DFT results

According to ωB97X-D3(BJ), the gas-phase reaction TiH2F2 + H2 → TiH3F + HF has a Ti-F distance (reacting bond in the first reactant) of 1.74 Å, a Ti-F Mayer bond order (reacting bond in the first reactant) of 0.98, a Hirshfeld charge on the Ti in the first reactant of 0.68 e, a H-H distance (reacting bond in the second reactant) of 0.76 Å and a H-H Mayer bond order (reacting bond in the second reactant) of 1.00. At the ωB97X-D3(BJ) level, the product complex of the gas-phase ligand exchange MoOF4 + TiCl4 → MoOClF3 + TiCl3F (singlet) shows a Ti-F distance (bond that the reaction forms) of 1.84 Å and a Ti-F Mayer bond order (bond that the reaction forms) of 0.63.